Computed values

1. HfO2:Sr (3.12 cat%) in the monoclinic P21/c phase with compensating V_O on 1.56% of sites, in-plane cell vectors of the polar phase's (001) plane scaled by -1% biaxial strain, own orientation of lowest energy, one special quasi-random Hf31SrO63 cell: r2SCAN+rVV10 (remark: not checked against measurements) energy difference from the polar Pca2_1 film, E − E_film(Pca2_1) -22.6 meV per formula unit
2. Sr-substituted polar orthorhombic ZrO2 with Sr on 3.12% of cation sites and 1.56% of the O sites vacant to compensate it, in-plane cell vectors of the polar phase's (001) plane scaled by -1% biaxial strain, own orientation of lowest energy, one special quasi-random Zr31SrO63 cell: r2SCAN+rVV10 (remark: not checked against measurements) energy difference from the polar Pca2_1 film, E − E_film(Pca2_1) 0.0 meV per formula unit